According to DFT (r2SCAN), Gd₃TaO₇ (Pnma) has a formation energy of -3.62 eV/atom.
According to DFT (r2SCAN), CaMgGa₃ (Cmcm) has a formation energy of -0.41 eV/atom.
According to r2SCAN+rVV10, Ca2LaInSe4 (P2/m) has a formation energy of -1.87 eV/atom.
According to r2SCAN+U, FrMn2F6 (Fd-3m) has a formation energy of -2.96 eV/atom.